Within HSE06 ΔSCF on r2SCAN geometries, Zn on Ga's site next to interstitial H in CuAu-I ordered InGaAs2 [P-4m2] (In and Ga in alternate (001) planes (the real alloy is mostly random), charge 0, atom: As with 1 H at 1.52 Å, 1 Ga at 2.46 Å and 2 In at 2.64 Å, 1.5 Å from the defect) (remark: such values missed their lab check; one k-point can split like atoms by about 0.3 eV) is found to have an As 3d XPS chemical shift relative to the defect-free host of 0.52 eV.